First-principles data

Task: estimate the DFT-PBEsol result for a neutral titanium vacancy in Ti2Si3 [P63/mmc] (40-atom cell).
Answer: near-Fermi-level density of states (DOS, window half-width ≈ 0.4 eV) 0.565 states/eV per atom

Q: What does HSE12s give for Mo4BSi [P4/mcc]?
A: The near-Fermi-level density of states (DOS, window half-width ≈ 0.4 eV) is 0.557 states/eV per atom.

Q: What does DFT-PBEsol give for a neutral Rh vacancy in BaRhPtIn2 [P4/nmm] (30-atom cell)?
A: The near-Fermi-level density of states (DOS, window half-width ≈ 0.4 eV) is 0.526 states/eV per atom.

Q: What does DFT (LDA) give for Cd substituting for V (12-fold site) in V3B2 [P4/mbm] (1 in 18)?
A: The near-Fermi-level density of states (DOS, window half-width ≈ 0.4 eV) is 0.442 states/eV per atom.

Q: What does rVV10 give for a bismuth substitutional on platinum in orthorhombic platinum monosilicide [Pnma] (1 in 16)?
A: The near-Fermi-level density of states (DOS, window half-width ≈ 0.4 eV) is 0.328 states/eV per atom.

Task: estimate the DFT (r2SCAN) result for Bi substituting for In in Ba9In4N [P-1] (1 in 8).
Answer: near-Fermi-level density of states (DOS, window half-width ≈ 0.4 eV) 0.884 states/eV per atom

Q: What does hybrid DFT (HSE06) give for a neutral interstitial hydrogen atom in SrPdP [P-6m2] (24-atom cell) (remark: doubtful)?
A: The near-Fermi-level density of states (DOS, window half-width ≈ 0.4 eV) is 0.257 states/eV per atom.

Task: estimate the DFT (r2SCAN) result for a silicon substitutional on carbon (next to 6 Zr) in YZr3C2S2 [P3m1] (1 in 8).
Answer: near-Fermi-level density of states (DOS, window half-width ≈ 0.4 eV) 0.312 states/eV per atom

Q: What does WC give for a calcium substitutional on lithium in LiRuO3 [R-3c] (1 in 8) (remark: doubtful: a missing or small moment may come from starting with too little spin, or none)?
A: The near-Fermi-level density of states (DOS, window half-width ≈ 0.4 eV) is 0.627 states/eV per atom.

Task: estimate the optPBE-vdW result for In4AlPSb4 [R3m].
Answer: near-Fermi-level density of states (DOS, window half-width ≈ 0.4 eV) 0.057 states/eV per atom

Q: What does hybrid DFT (HSE06) give for an yttrium substitutional on lanthanum in LaPdSi [P213] (1 in 8)?
A: The near-Fermi-level density of states (DOS, window half-width ≈ 0.4 eV) is 0.399 states/eV per atom.

Q: What does DFT (r2SCAN) give for a neutral gallium vacancy (site 3 of 3) in Sc4PdGa3 [Pmm2] (32-atom cell)?
A: The near-Fermi-level density of states (DOS, window half-width ≈ 0.4 eV) is 0.740 states/eV per atom.

Task: estimate the DFT (LDA) result for neutral nitrogen on the arsenic site in In3GaN2As2 [Amm2] (32-atom cell).
Answer: near-Fermi-level density of states (DOS, window half-width ≈ 0.4 eV) 0.150 states/eV per atom

Q: What does rev-vdW-DF2 give for Zr5Pb3Te [P63/mcm]?
A: The near-Fermi-level density of states (DOS, window half-width ≈ 0.4 eV) is 0.533 states/eV per atom.

Task: estimate the r²SCAN+rVV10 result for ScZrFeSiGe [Cm].
Answer: near-Fermi-level density of states (DOS, window half-width ≈ 0.4 eV) 0.627 states/eV per atom and alloy formation enthalpy from the C2/m parent compounds ScZrFeGe2 and ScZrFeSi2 0.013 meV/atom

Task: estimate the r²SCAN+rVV10 result for CrZn6 [I4/mmm].
Answer: near-Fermi-level density of states (DOS, window half-width ≈ 0.4 eV) 0.340 states/eV per atom and highest spin magnetic moment among all atomic sites 2.955 μB

Q: What does r²SCAN+D3(BJ) give for Nb3VSe8 [Imm2]?
A: The near-Fermi-level density of states (DOS, window half-width ≈ 0.4 eV) is 0.298 states/eV per atom, the spin polarization around the Fermi energy is -36.68 % and the highest spin magnetic moment among all atomic sites is 1.431 μB.

Q: What does rMS-RPBEl give for VAu7Cu8 [C2/m] (far pair)?
A: The near-Fermi-level density of states (DOS, window half-width ≈ 0.4 eV) is 0.384 states/eV per atom, the spin polarization around the Fermi energy is 11.40 %, the net spin magnetic moment per cell is 5.041 μB and the highest spin magnetic moment among all atomic sites is 2.151 μB.

Task: estimate the rVV10 result for a nitrogen substitutional on sulfur (site 1 of 4) in WMo2SnS8 [P-6m2] (1 in 24).
Answer: near-Fermi-level density of states (DOS, window half-width ≈ 0.4 eV) 0.135 states/eV per atom

Task: estimate the DFT (LDA) result for a neutral aluminum vacancy (6-fold site) in Sc3Cu2Al7 [C2/m] (36-atom cell).
Answer: near-Fermi-level density of states (DOS, window half-width ≈ 0.4 eV) 0.502 states/eV per atom

Task: estimate the N12 result for HfTa2AlC4 [P1].
Answer: near-Fermi-level density of states (DOS, window half-width ≈ 0.4 eV) 0.184 states/eV per atom

Task: estimate the DFT (r2SCAN) result for Ru2IrRhCo5Pt [Cm].
Answer: near-Fermi-level density of states (DOS, window half-width ≈ 0.4 eV) 1.068 states/eV per atom, spin polarization around the Fermi energy -30.45 % and highest spin magnetic moment among all atomic sites 2.092 μB

Q: What does optPBE-vdW give for InGaAs2 [Amm2]?
A: The near-Fermi-level density of states (DOS, window half-width ≈ 0.4 eV) is 0.338 states/eV per atom.

Task: estimate the vdW-DF-C09 result for Pt5ZnAs [P4/mmm].
Answer: near-Fermi-level density of states (DOS, window half-width ≈ 0.4 eV) 0.477 states/eV per atom

Task: estimate the DFT (LDA) result for Y2SbTe [R-3m].
Answer: near-Fermi-level density of states (DOS, window half-width ≈ 0.4 eV) 0.410 states/eV per atom

Q: What does DFT-PBEsol give for a ruthenium substitutional on cadmium in CdSe (cadmium(II) selenide) [Fm-3m] (12.5% Ru)?
A: The near-Fermi-level density of states (DOS, window half-width ≈ 0.4 eV) is 0.509 states/eV per atom.

Task: estimate the hybrid DFT (HSE06) result for CuF3 (copper trifluoride) [Im-3].
Answer: near-Fermi-level density of states (DOS, window half-width ≈ 0.4 eV) 0.245 states/eV per atom

Q: What does DFT (r2SCAN) give for Ru2CoCu4Al [R3m]?
A: The near-Fermi-level density of states (DOS, window half-width ≈ 0.4 eV) is 0.543 states/eV per atom, the spin polarization around the Fermi energy is -7.31 % and the highest spin magnetic moment among all atomic sites is 2.110 μB.

Task: estimate the DFT-PBEsol result for In6N2P3Sb [Pm].
Answer: near-Fermi-level density of states (DOS, window half-width ≈ 0.4 eV) 0.110 states/eV per atom

Task: estimate the DFT (r2SCAN) result for a neutral Si-on-Cu antisite in ZrTiCu2Si4 [P4mm] (32-atom cell).
Answer: near-Fermi-level density of states (DOS, window half-width ≈ 0.4 eV) 0.246 states/eV per atom

Q: What does MS-B86bl give for BaSrCaFeO6 [F-43m]?
A: The near-Fermi-level density of states (DOS, window half-width ≈ 0.4 eV) is 0.373 states/eV per atom, the spin polarization around the Fermi energy is -85.69 % and the highest spin magnetic moment among all atomic sites is 2.306 μB.

Q: What does hybrid DFT (HSE06) give for a rhenium substitutional on cobalt in CoPt3 [Pm-3m] (1 in 8)?
A: The near-Fermi-level density of states (DOS, window half-width ≈ 0.4 eV) is 0.474 states/eV per atom, the spin polarization around the Fermi energy is -5.98 %, the net spin magnetic moment per cell is 25.18 μB and the highest spin magnetic moment among all atomic sites is 2.529 μB.